Simulation summary

Calculations on Rb3P7 [P41] with hybrid DFT (HSE06) yield a calculated minimum direct band gap of 3.06 eV, a D_calc of 2.45 g/cm³ and a ΔE vs. competing phases of 23 meV atom⁻¹. Experiment gives BaTiO3 (tetragonal, P4mm) a density of 5.9988 g/cm³ (single crystal, 298 K). With DFT (r2SCAN), we obtain for BaTiO3 [P41] a D_calc of 5.95 g/cm³, a ΔE vs. competing phases of -40 meV atom⁻¹ and a cohesive energy of 6.46 eV/atom.